Relaxed structures from a DFT study of an O vacancy near the interface of Hf0.5Zr0.5O2/SiO2 on Si(001)

They can include metastable forms and reference structures, such as a clean host or a free molecule. Learned potentials proposed many of the starting structures, and made any amorphous part.

A periodic cell (H4Hf17O129Si122Zr16, charge +1, net moment 1 μB), relaxed in r2SCAN:
288
Lattice="10.8885 0 0 0 10.8885 0 1.0861 -0.355 38.0228" pbc="T T T"
O 2.833 2.734 0.128
O 8.298 8.119 0.176
Si 4.017 3.853 0.295
Si 9.447 9.269 0.261
Si 1.579 1.729 0.418
Si 1.991 7.048 0.386
Si 4.082 9.39 0.411
Si 7.192 6.969 0.493
Si 7.498 1.798 0.569
Si 9.164 3.579 0.597
Si 0.222 8.146 1.541
Si 2.808 0.051 1.613
Si 8.467 0.02 1.714
Si 5.656 2.776 1.651
Si 3.012 5.463 1.726
Si 5.613 8.194 1.729
Si 0.082 2.765 1.845
Si 8.293 5.385 1.795
Si 4.247 1.381 2.974
Si 9.761 6.798 2.997
Si 1.505 9.535 2.997
Si 7.008 9.575 3.038
Si 1.534 4.162 3.068
Si 4.322 6.812 3.127
Si 9.76 1.302 3.193
Si 6.903 4.107 3.154
Si 5.602 0.029 4.379
Si 2.9 2.742 4.371
Si 8.32 2.712 4.439
Si 0.187 5.494 4.439
Si 2.885 8.195 4.384
Si 8.375 8.17 4.363
Si 5.62 5.471 4.531
Si 0.229 10.841 4.492
Si 1.576 1.38 5.786
Si 6.945 1.371 5.779
Si 4.218 4.088 5.796
Si 9.7 4.101 5.774
Si 7.027 6.845 5.801
Si 1.535 6.854 5.78
Si 9.7 9.505 5.79
Si 4.253 9.552 5.761
Si 8.324 0.004 7.107
Si 5.595 2.736 7.138
Si 11.068 2.736 7.128
Si 2.873 5.477 7.129
Si 5.627 8.199 7.133
Si 2.917 0.027 7.159
Si 8.358 5.461 7.163
Si 11.056 8.168 7.162
Si 4.266 1.394 8.532
Si 9.677 1.369 8.467
Si 1.521 4.126 8.491
Si 6.958 4.093 8.493
Si 4.253 6.819 8.481
Si 9.704 6.822 8.542
Si 1.527 9.543 8.496
Si 6.985 9.562 8.501
Si 11.013 -0.005 9.83
Si 8.307 2.713 9.841
Si 2.905 8.187 9.844
Si 5.649 0.038 9.87
Si 2.896 2.794 9.851
Si 11.055 5.45 9.886
Si 5.601 5.457 9.851
Si 8.326 8.201 9.879
Si 1.491 1.399 11.101
Si 9.638 4.084 11.193
Si 1.539 6.836 11.213
Si 6.936 6.836 11.205
Si 4.296 9.548 11.187
Si 6.987 1.374 11.284
Si 4.267 4.124 11.27
Si 9.662 9.566 11.275
Si 2.906 0.089 12.401
Si 10.98 2.665 12.484
Si 8.287 5.473 12.541
Si 5.633 2.747 12.644
Si 2.912 5.532 12.606
Si 5.623 8.195 12.614
Si 11.064 8.19 12.574
Si 8.288 -0.006 12.715
Si 1.477 4.062 13.724
Si 1.603 9.625 13.765
Si 4.239 1.32 13.904
Si 9.675 6.816 13.896
Si 9.686 1.361 14.028
Si 6.956 4.161 14.005
Si 4.197 6.947 14.043
Si 6.946 9.494 14.13
Si 2.591 2.519 15.038
Si 10.887 5.217 15.076
Si 0.503 0.207 15.193
Si 3.246 8.811 15.219
Si 5.058 10.426 15.227
Si 8.628 3.066 15.262
Si 5.789 5.79 15.298
Si 8.176 7.846 15.401
O 1.528 1.41 15.604
O 9.791 4.143 15.736
O 6.997 6.78 15.797
H 0.788 5.877 16.143
O 3.056 3.287 16.397
H 5.333 -0.028 16.629
O 7.96 2.493 16.65
O 11.194 10.3 16.623
O 5.022 5.383 16.687
O 2.507 8.717 16.718
O 8.919 8.132 16.852
Si 1.284 9.389 17.558
Si 2.547 3.318 17.923
O 1.023 3.933 18.008
O 9.996 5.954 17.988
Si 9.771 7.559 18.102
Si 7.777 2.988 18.171
Si 5.143 4.838 18.185
O 11.23 8.236 18.188
O 6.54 4.025 18.3
O 2.647 1.847 18.569
O 3.743 4.151 18.645
Si 10.531 4.558 18.624
O 9.217 3.574 18.689
O 1.912 10.233 18.795
O 7.325 1.756 19.096
O 5.255 6.006 19.318
O 8.954 7.904 19.494
Si 2.059 0.75 19.581
O 0.601 1.343 19.994
O 6.625 10.291 20.035
O 10.9 4.857 20.172
Si 7.535 0.734 20.308
O 9.13 0.392 20.378
O 2.919 0.567 20.943
Si 5.117 5.818 20.905
Si 10.373 1.108 21.102
Si 9.146 7.997 21.088
Hf 6.007 9.067 21.405
O 5.364 4.289 21.464
O 3.624 6.098 21.507
O 6.19 6.885 21.482
O 10.374 8.802 21.622
O 9.091 6.46 21.734
O 7.22 1.335 21.766
Zr 10.133 4.579 21.904
O 10.078 2.519 21.95
O 7.872 8.628 21.989
O 4.173 8.527 22.079
O 1.634 7.713 22.206
O 2.95 3.136 22.268
O 10.908 0.27 22.389
Si 3.133 7.33 22.434
Si 4.425 3.683 22.635
O 5.301 10.581 22.655
Hf 3.216 0.983 22.848
O 0.681 4.978 23.127
Zr 0.67 9.207 23.181
O 4.974 2.263 23.299
Zr 7.619 6.714 23.281
O 2.54 10.013 23.483
Hf 6.659 1.054 23.656
O 1.642 1.819 23.784
O 9.002 4.863 23.781
O 6.547 5.112 23.797
O 3.968 4.639 23.898
Hf 10.523 1.517 24.058
O 3.419 7.224 24.094
O 5.957 7.708 24.101
O 8.542 1.889 24.187
Hf 1.999 3.821 24.221
Zr 4.538 9.316 24.213
O 11.481 7.766 24.715
O 8.776 7.372 24.806
O 10.716 10.586 24.816
Zr 10.47 5.934 24.897
O 6.415 10.197 24.859
Zr 7.607 3.641 24.959
Hf 5.121 6.014 25.044
O 3.933 0.501 25.112
O 11.059 3.209 25.259
O 1.481 5.478 25.554
O 6.523 1.703 25.686
O 2.784 3.054 25.944
O 5.669 4.128 25.924
Hf 2.199 7.349 26.024
O 3.759 8.812 26.068
Zr 4.664 2.354 26.263
O 6.748 6.301 26.385
O 3.826 6.092 26.563
O 8.685 9.701 26.587
O 9.796 5.957 26.722
Zr 6.858 10.617 26.796
O 1.524 0.832 26.885
Hf 8.333 7.574 26.861
O 1.29 9.132 26.91
Hf 10.559 10.454 26.86
O 10.008 1.507 27.046
O 8.005 3.67 26.984
Zr 3.064 10.489 26.959
Hf 0.978 2.768 27.202
O 4.835 0.639 27.531
O 6.541 8.774 27.645
Zr 6.556 4.832 27.895
O 1.921 6.916 28.087
O 5.068 3.238 28.193
O 9.967 7.89 28.154
O 7.425 1.015 28.285
O 10.452 3.926 28.279
Hf 8.92 2.486 28.447
O 2.368 3.742 28.374
Zr 3.313 5.546 28.559
O 8.021 6.142 28.611
Hf 9.952 5.843 28.899
O 5.225 6.282 28.925
O 2.811 9.705 28.919
O 10.636 10.346 28.935
Zr 0.835 8.517 29.063
Zr 5.742 1.653 29.391
O 0.971 1.867 29.403
O 7.325 3.408 29.494
Hf 5.794 8.236 29.47
O 5.489 10.417 29.863
O 3.785 1.45 29.968
O 11.137 6.909 30.206
Hf 2.413 2.926 30.287
O 9.324 1.89 30.356
O 2.98 5.049 30.444
O 7.391 8.124 30.468
Hf 3.613 10.311 30.605
Zr 10.923 0.504 30.68
O 9.569 4.693 30.808
O 4.392 8.393 30.928
O 0.955 9.354 30.972
O 5.856 2.506 31.352
Zr 7.951 3.249 31.506
O 2.01 0.852 31.682
O 1.069 3.678 31.691
Si 10.604 4.499 32.031
Si 7.74 8.375 32.028
O 7.095 4.954 32.147
O 3.504 3.326 32.174
Hf 11.202 7.854 32.245
O 2.418 7.194 32.347
O 9.208 7.819 32.269
O 9.917 0.1 32.383
O 7.513 9.932 32.363
Si 4.85 2.582 32.635
Zr 2.541 5.157 32.572
O 7.82 1.677 32.692
O 11.252 5.8 32.717
O 3.249 9.82 32.758
O 6.521 7.593 32.865
Si 8.432 0.225 33.014
O 4.31 1.091 33.012
O 4.751 5.934 33.038
Hf 4.086 7.933 33.049
Si 2.793 0.462 33.084
O 9.778 3.584 33.125
Si 6.398 5.935 33.193
O 5.455 3.328 33.947
O 11.206 8.724 34.014
O 1.949 0.754 34.391
O 2.456 5.202 34.52
O 8.249 0.05 34.629
O 7.207 5.817 34.595
Si 9.996 3.425 34.798
O 3.432 7.613 34.892
O 11.522 2.866 35.12
O 8.793 2.495 35.3
O 9.656 4.901 35.345
O 9.271 7.456 35.309
O 3.491 2.534 35.399
Si 1.965 1.938 35.52
Si 5.117 2.8 35.477
Si 2.454 6.463 35.543
Si 10.758 8.144 35.451
Si 7.813 1.237 35.642
O 6.202 1.571 35.604
Si 8.506 6.048 35.561
O 11.834 6.988 35.803
O 5.436 3.812 36.709
O 10.805 9.229 36.682
O 1.861 1.26 36.982
O 2.872 5.892 36.999
O 8.168 0.789 37.138
O 7.882 5.982 37.053
H 5.811 9.608 37.219
H 10.727 3.635 37.282
O 4.081 7.902 37.954

A periodic cell (H4Hf17O129Si122Zr16, charge +1, net moment 1 μB), relaxed in r2SCAN:
288
Lattice="10.8885 0 0 0 10.8885 0 1.0861 -0.355 38.0228" pbc="T T T"
O 2.841 2.742 0.119
O 8.305 8.123 0.178
Si 4.024 3.862 0.284
Si 9.452 9.275 0.267
Si 1.587 1.737 0.411
Si 1.998 7.056 0.389
Si 4.09 9.396 0.409
Si 7.197 6.975 0.495
Si 7.504 1.805 0.575
Si 9.171 3.586 0.597
Si 0.23 8.154 1.544
Si 2.817 0.06 1.609
Si 5.662 2.788 1.648
Si 8.474 0.027 1.717
Si 3.022 5.469 1.724
Si 5.621 8.202 1.73
Si 0.092 2.772 1.842
Si 8.302 5.393 1.794
Si 4.255 1.39 2.972
Si 9.77 6.805 2.998
Si 1.515 9.545 2.995
Si 7.016 9.582 3.041
Si 1.544 4.168 3.066
Si 4.332 6.818 3.126
Si 9.772 1.309 3.191
Si 6.912 4.116 3.152
Si 5.611 0.038 4.378
Si 8.331 2.72 4.436
Si 2.91 2.75 4.371
Si 0.198 5.501 4.438
Si 2.896 8.203 4.381
Si 8.384 8.178 4.364
Si 0.24 -0.039 4.491
Si 5.631 5.48 4.53
Si 1.586 1.388 5.786
Si 6.958 1.379 5.777
Si 4.229 4.098 5.795
Si 9.711 4.107 5.772
Si 1.547 6.862 5.778
Si 7.037 6.852 5.802
Si 9.712 9.514 5.79
Si 4.263 9.559 5.76
Si 8.337 0.013 7.107
Si 5.609 2.746 7.134
Si 11.078 2.744 7.128
Si 2.886 5.487 7.128
Si 5.638 8.207 7.133
Si 2.927 0.034 7.158
Si 8.369 5.467 7.161
Si 11.069 8.176 7.159
Si 4.282 1.402 8.524
Si 9.689 1.378 8.471
Si 1.534 4.134 8.487
Si 6.97 4.101 8.493
Si 4.264 6.828 8.485
Si 9.716 6.829 8.536
Si 1.539 9.55 8.497
Si 6.998 9.569 8.498
Si 11.025 0.001 9.831
Si 8.317 2.723 9.845
Si 2.915 2.802 9.841
Si 5.662 0.046 9.864
Si 5.614 5.465 9.855
Si 11.069 5.46 9.88
Si 2.917 8.198 9.85
Si 8.338 8.206 9.874
Si 1.515 1.406 11.089
Si 9.653 4.1 11.188
Si 1.549 6.842 11.215
Si 6.952 6.845 11.207
Si 4.312 9.563 11.188
Si 6.996 1.379 11.283
Si 4.278 4.129 11.269
Si 9.672 9.566 11.273
Si 2.925 0.105 12.406
Si 11.007 2.676 12.46
Si 8.308 5.489 12.546
Si 5.641 2.75 12.645
Si 2.923 5.537 12.605
Si 5.639 8.21 12.614
Si 11.074 8.195 12.579
Si 8.295 -0.008 12.707
Si 1.485 4.068 13.724
Si 1.621 9.631 13.759
Si 4.247 1.335 13.925
Si 9.687 6.832 13.92
Si 9.72 1.36 13.982
Si 6.978 4.161 13.993
Si 4.211 6.957 14.032
Si 6.955 9.505 14.143
Si 2.588 2.532 15.056
Si 10.891 5.214 15.082
Si 0.514 0.209 15.181
Si 8.656 3.038 15.218
Si 3.246 8.806 15.225
Si 5.059 10.428 15.241
Si 5.811 5.795 15.269
Si 8.183 7.863 15.433
O 1.534 1.41 15.615
O 9.794 4.129 15.726
O 7.008 6.782 15.796
H 0.788 5.858 16.161
O 3.017 3.322 16.415
H 5.338 -0.031 16.644
O 8.012 2.364 16.569
O 5.03 5.372 16.643
O 11.18 10.292 16.602
O 2.477 8.691 16.709
O 8.887 8.15 16.906
Si 1.271 9.396 17.552
Si 2.504 3.39 17.94
O 0.966 3.961 18.031
O 9.967 5.969 17.997
Si 7.752 2.839 18.084
O 6.392 3.72 18.141
Si 5.152 4.764 18.112
Si 9.75 7.571 18.15
O 11.202 8.274 18.226
O 2.629 1.932 18.61
O 9.128 3.564 18.603
O 3.685 4.285 18.631
Si 10.443 4.546 18.617
O 1.943 10.277 18.741
O 7.389 1.585 19.014
O 5.61 5.855 19.246
Si 2.055 0.778 19.565
O 8.949 7.858 19.569
O 11.45 1.291 19.97
O 6.628 10.16 20.029
O 10.754 4.804 20.187
Si 7.496 0.632 20.295
O 9.092 0.33 20.478
Si 6.232 5.362 20.662
O 2.938 0.607 20.912
Si 10.362 1.075 21.111
Si 9.158 8.016 21.164
Hf 5.987 8.873 21.342
O 5.334 4.21 21.416
O 6.362 6.735 21.506
O 10.376 8.878 21.625
O 7.065 1.297 21.699
O 3.315 5.78 21.715
O 10.068 2.496 21.939
Zr 10.063 4.554 21.949
O 9.192 6.513 21.888
O 4.158 8.273 21.962
O 7.863 8.618 22.049
O 2.926 3.15 22.229
Si 3.951 4.383 22.233
O 1.575 7.676 22.223
O 10.943 0.281 22.405
Si 3.051 7.194 22.442
O 5.378 10.345 22.624
Hf 3.222 1.032 22.818
O 11.534 4.917 23.157
Zr 0.691 9.216 23.182
O 2.581 9.984 23.34
Zr 7.646 6.694 23.377
Hf 6.62 0.873 23.594
O 4.951 1.977 23.659
O 1.638 1.806 23.765
O 6.579 5.041 23.83
O 3.931 4.613 23.889
O 9.001 4.867 23.903
Hf 10.486 1.524 24.047
O 8.474 1.956 24.047
O 3.39 7.204 24.111
O 5.929 7.635 24.088
Zr 4.46 9.22 24.191
Hf 1.974 3.79 24.268
O 11.527 7.788 24.755
O 10.694 10.602 24.823
Zr 10.504 5.98 24.905
O 8.814 7.431 24.85
O 6.306 10.15 24.924
Hf 5.113 5.935 25.029
O 3.775 0.325 25.127
Zr 7.593 3.612 25.061
O 11.054 3.137 25.286
O 6.654 1.679 25.605
O 1.483 5.447 25.572
Zr 4.63 2.198 25.849
O 5.669 4.032 25.927
O 2.778 3 25.97
Hf 2.227 7.312 26.089
O 3.77 8.763 26.111
O 6.781 6.261 26.353
O 3.857 6.036 26.567
O 8.678 9.725 26.597
O 9.826 5.959 26.728
Zr 6.866 10.607 26.827
O 1.505 0.788 26.915
Hf 8.348 7.578 26.883
O 1.314 9.109 26.947
Hf 10.576 10.43 26.878
O 8.067 3.736 26.957
Zr 3.06 10.462 26.996
O 9.98 1.475 27.076
Hf 0.966 2.723 27.237
O 4.795 0.813 27.417
O 6.573 8.756 27.634
Zr 6.545 4.898 27.935
O 1.98 6.877 28.126
O 9.997 7.897 28.143
O 7.354 1.1 28.25
O 10.434 3.91 28.289
O 4.968 3.565 28.394
O 2.295 3.735 28.397
Hf 8.927 2.48 28.474
Zr 3.4 5.448 28.57
O 8.045 6.171 28.623
Hf 9.973 5.834 28.898
O 5.265 6.348 28.928
O 10.641 10.325 28.945
O 2.802 9.707 28.976
Zr 0.864 8.492 29.085
Zr 5.667 1.841 29.284
O 0.937 1.85 29.413
O 7.34 3.45 29.463
Hf 5.815 8.288 29.478
O 5.473 10.44 29.73
O 3.773 1.478 29.945
O 11.134 6.893 30.216
Hf 2.381 2.923 30.297
O 9.294 1.871 30.361
O 2.975 5.044 30.455
O 7.417 8.164 30.469
Hf 3.672 10.344 30.611
Zr 10.918 0.472 30.694
O 9.567 4.682 30.812
O 4.447 8.441 30.966
O 0.906 9.342 30.995
O 5.854 2.523 31.318
Zr 7.94 3.242 31.507
O 2.004 0.852 31.671
O 1.058 3.672 31.711
Si 10.594 4.496 32.042
Si 7.74 8.383 32.039
O 7.093 4.951 32.147
O 3.496 3.321 32.175
O 2.421 7.193 32.339
O 9.2 7.818 32.293
Hf 11.191 7.846 32.264
O 9.901 0.114 32.397
O 7.499 9.938 32.384
Si 4.852 2.579 32.609
Zr 2.539 5.155 32.577
O 7.795 1.685 32.708
O 11.246 5.795 32.73
O 3.234 9.818 32.763
O 6.522 7.591 32.862
Si 8.416 0.234 33.027
O 4.314 1.076 32.958
O 4.75 5.934 33.045
Si 2.787 0.46 33.073
O 9.761 3.582 33.132
Hf 4.081 7.936 33.055
Si 6.398 5.936 33.193
O 5.458 3.311 33.93
O 11.21 8.727 34.025
O 1.952 0.767 34.381
O 2.454 5.206 34.526
O 8.246 0.055 34.641
O 7.209 5.817 34.595
Si 9.99 3.428 34.804
O 3.425 7.619 34.899
O 11.518 2.87 35.119
O 8.789 2.5 35.314
O 9.655 4.906 35.349
O 9.27 7.462 35.316
O 3.493 2.54 35.386
Si 1.966 1.947 35.514
Si 5.118 2.803 35.467
Si 2.451 6.467 35.55
Si 10.758 8.147 35.461
O 6.198 1.573 35.609
Si 8.505 6.053 35.564
Si 7.809 1.241 35.654
O 11.83 6.988 35.813
O 5.438 3.821 36.695
O 10.808 9.236 36.687
O 1.867 1.267 36.976
O 2.874 5.897 37.004
O 8.164 0.792 37.148
O 7.881 5.989 37.057
H 5.82 9.612 37.217
H 10.733 3.642 37.282
O 4.089 7.908 37.955

A periodic cell (H4Hf17O129Si122Zr16, charge +2), relaxed in r2SCAN:
288
Lattice="10.8885 0 0 0 10.8885 0 1.0861 -0.355 38.0228" pbc="T T T"
O 2.847 2.755 0.189
O 8.32 8.133 0.241
Si 9.465 9.284 0.231
Si 4.031 3.873 0.258
Si 2.013 7.058 0.345
Si 1.586 1.747 0.396
Si 4.115 9.409 0.395
Si 7.517 1.815 0.537
Si 7.208 6.976 0.474
Si 9.194 3.6 0.577
Si 0.251 8.162 1.544
Si 2.835 0.07 1.613
Si 8.488 0.04 1.712
Si 5.681 2.799 1.653
Si 3.032 5.48 1.726
Si 5.639 8.211 1.737
Si 8.321 5.394 1.799
Si 0.098 2.782 1.854
Si 4.276 1.397 2.964
Si 9.791 6.811 2.984
Si 1.534 9.55 2.988
Si 7.04 9.588 3.031
Si 1.564 4.172 3.057
Si 4.345 6.826 3.118
Si 9.782 1.314 3.189
Si 6.93 4.121 3.153
Si 5.636 0.046 4.387
Si 2.933 2.755 4.386
Si 0.215 5.503 4.447
Si 2.914 8.211 4.396
Si 8.408 8.183 4.375
Si 0.258 -0.035 4.498
Si 8.35 2.726 4.455
Si 5.645 5.485 4.538
Si 1.605 1.389 5.788
Si 6.983 1.379 5.786
Si 4.254 4.1 5.804
Si 9.736 4.111 5.779
Si 1.57 6.86 5.781
Si 7.058 6.853 5.802
Si 9.738 9.515 5.795
Si 4.29 9.565 5.761
Si 8.363 0.012 7.133
Si 2.953 0.036 7.175
Si 0.215 2.746 7.152
Si 5.638 2.747 7.156
Si 2.911 5.488 7.154
Si 8.392 5.468 7.179
Si 0.206 8.175 7.178
Si 5.663 8.209 7.153
Si 4.312 1.398 8.535
Si 9.715 1.379 8.488
Si 1.562 4.133 8.506
Si 6.999 4.102 8.509
Si 4.296 6.829 8.503
Si 9.742 6.827 8.546
Si 1.571 9.546 8.506
Si 7.026 9.563 8.517
Si 5.691 0.043 9.897
Si 11.056 -0.005 9.854
Si 8.345 2.725 9.882
Si 2.954 2.802 9.866
Si 5.647 5.464 9.891
Si 11.096 5.463 9.911
Si 2.95 8.2 9.882
Si 8.365 8.191 9.906
Si 1.563 1.393 11.093
Si 9.679 4.106 11.217
Si 1.585 6.841 11.236
Si 6.986 6.833 11.248
Si 4.353 9.551 11.22
Si 7.02 1.379 11.312
Si 4.316 4.122 11.298
Si 9.703 9.553 11.285
Si 2.966 0.108 12.45
Si 11.061 2.671 12.469
Si 2.962 5.535 12.639
Si 8.332 5.474 12.626
Si 11.106 8.188 12.613
Si 8.324 -0.024 12.725
Si 5.675 2.75 12.704
Si 5.675 8.197 12.673
Si 1.522 4.066 13.733
Si 1.666 9.619 13.772
Si 9.783 1.335 13.944
Si 4.275 1.337 13.978
Si 9.731 6.832 13.963
Si 7.002 4.141 14.078
Si 4.244 6.938 14.082
Si 6.993 9.506 14.18
Si 2.611 2.557 15.125
Si 10.94 5.2 15.122
Si 0.554 0.197 15.212
Si 8.725 2.969 15.239
Si 3.271 8.794 15.272
Si 5.096 10.429 15.293
Si 5.831 5.789 15.397
Si 8.24 7.875 15.497
O 1.555 1.415 15.622
O 9.852 4.084 15.689
O 7.06 6.79 15.768
H 0.861 5.822 16.189
O 3.015 3.389 16.446
O 8.171 2.174 16.54
O 11.197 10.251 16.588
H 5.39 -0.032 16.688
O 2.477 8.659 16.715
O 5.089 5.484 16.799
O 8.91 8.155 16.958
Si 1.277 9.371 17.587
O 6.429 3.566 17.812
O 9.991 5.94 17.927
Si 7.804 2.736 18.029
Si 2.564 3.428 18.015
O 1.031 4.018 18.113
Si 5.314 4.684 18.202
Si 9.766 7.526 18.211
O 11.216 8.248 18.242
O 9.168 3.51 18.496
O 2.642 1.928 18.579
Si 10.444 4.538 18.641
O 3.81 4.246 18.679
O 1.97 10.287 18.71
O 7.37 1.55 19
O 6.011 5.55 19.355
Si 2.059 0.787 19.559
O 8.973 7.756 19.618
O 11.443 1.28 19.92
O 6.625 10.088 19.973
O 10.614 4.845 20.202
Si 7.497 0.552 20.264
O 9.102 0.269 20.368
O 2.942 0.607 20.886
Si 6.601 5.167 20.88
Si 10.333 1.044 21.051
Si 9.203 8.036 21.214
Hf 6.001 8.812 21.335
O 5.393 4.173 21.502
O 6.387 6.717 21.508
O 10.434 8.953 21.493
O 7.095 1.211 21.671
O 3.313 5.754 21.712
O 9.965 2.454 21.839
Zr 9.748 4.503 21.89
O 4.147 8.256 21.948
O 7.89 8.654 22.045
O 9.33 6.623 22.063
O 2.929 3.156 22.195
Si 3.987 4.372 22.235
O 1.562 7.66 22.193
O 10.925 0.292 22.36
Si 3.037 7.172 22.418
O 5.393 10.303 22.601
Hf 3.181 1.057 22.803
O 11.316 4.801 23.124
Zr 0.686 9.225 23.122
Zr 7.584 6.652 23.342
O 2.558 9.989 23.285
Hf 6.6 0.856 23.57
O 4.928 1.959 23.615
O 1.585 1.831 23.7
O 3.884 4.597 23.901
O 8.88 4.87 23.932
O 6.485 5.028 23.896
Hf 10.435 1.546 23.981
O 8.424 1.982 24.022
O 3.349 7.199 24.093
O 5.883 7.627 24.085
Zr 4.432 9.207 24.148
Hf 1.886 3.832 24.18
O 11.473 7.837 24.704
Zr 10.435 6.025 24.79
O 8.735 7.452 24.829
O 10.65 10.643 24.791
O 6.247 10.161 24.922
Hf 5.05 5.947 25.043
O 3.706 0.338 25.085
Zr 7.526 3.616 25.079
O 11.007 3.101 25.269
O 1.413 5.48 25.466
O 6.6 1.687 25.58
Zr 4.554 2.22 25.769
O 2.704 3.017 25.914
O 5.598 4.033 26.001
Hf 2.153 7.325 26.05
O 3.71 8.769 26.073
O 6.707 6.285 26.383
O 3.766 6.048 26.568
O 8.633 9.749 26.571
O 9.797 5.985 26.66
Hf 8.305 7.586 26.835
Hf 10.533 10.447 26.834
Zr 6.831 10.635 26.806
O 1.463 0.798 26.918
O 1.267 9.126 26.917
Zr 3.027 10.479 26.95
O 8.011 3.751 26.977
O 9.936 1.482 27.088
Hf 0.924 2.735 27.174
O 4.719 0.883 27.389
O 6.531 8.789 27.622
Zr 6.498 4.926 27.957
O 1.865 6.856 28.089
O 9.96 7.917 28.101
O 7.293 1.131 28.241
O 10.401 3.92 28.263
O 2.251 3.744 28.371
Hf 8.889 2.502 28.457
O 4.899 3.65 28.513
Zr 3.348 5.468 28.547
O 8.032 6.171 28.614
Hf 9.961 5.859 28.822
O 5.204 6.398 28.925
O 2.773 9.689 28.935
O 10.606 10.335 28.929
Zr 11.711 8.513 29.04
Zr 5.61 1.871 29.26
O 0.897 1.864 29.437
O 7.298 3.458 29.475
Hf 5.781 8.324 29.455
O 5.403 10.451 29.705
O 3.727 1.484 29.959
O 11.065 6.934 30.208
Hf 2.348 2.945 30.265
O 9.243 1.867 30.36
O 2.876 5.092 30.444
O 7.385 8.197 30.458
Hf 3.599 10.343 30.578
Zr 10.883 0.483 30.665
O 9.546 4.665 30.808
O 4.417 8.459 30.974
O 0.92 9.36 30.97
O 5.847 2.49 31.329
Zr 7.918 3.239 31.481
O 1.975 0.857 31.687
O 1.048 3.669 31.731
Si 10.579 4.499 32.027
Si 7.711 8.415 32.022
O 3.501 3.363 32.14
O 7.08 4.952 32.159
Hf 11.162 7.856 32.2
O 2.395 7.213 32.341
O 9.172 7.862 32.307
O 9.884 0.107 32.397
O 7.458 9.966 32.39
Zr 2.513 5.174 32.536
Si 4.831 2.594 32.594
O 11.221 5.809 32.709
O 7.8 1.717 32.757
O 3.228 9.838 32.781
O 6.504 7.608 32.857
Si 8.403 0.249 33.016
O 4.273 1.126 33.025
O 4.734 5.95 33.046
Hf 4.065 7.957 33.017
Si 2.764 0.474 33.073
O 9.765 3.595 33.151
Si 6.38 5.956 33.176
O 5.435 3.333 33.927
O 11.219 8.709 34.01
O 1.936 0.778 34.4
O 2.422 5.208 34.518
O 8.247 0.058 34.646
O 7.192 5.842 34.597
Si 9.985 3.442 34.796
O 3.421 7.635 34.905
O 11.507 2.888 35.166
O 8.802 2.514 35.362
O 3.485 2.554 35.445
Si 5.109 2.812 35.44
O 9.645 4.912 35.378
O 9.27 7.472 35.35
Si 10.769 8.141 35.429
Si 1.956 1.962 35.506
Si 8.496 6.062 35.539
Si 2.448 6.476 35.511
Si 7.808 1.254 35.629
O 6.198 1.595 35.628
O 11.838 7.005 35.865
O 5.433 3.826 36.696
O 10.801 9.244 36.676
O 1.861 1.282 36.992
O 2.891 5.9 36.986
O 8.144 0.792 37.147
O 7.879 6.001 37.058
H 5.846 9.626 37.21
H 10.795 3.694 37.293
O 4.113 7.917 37.979
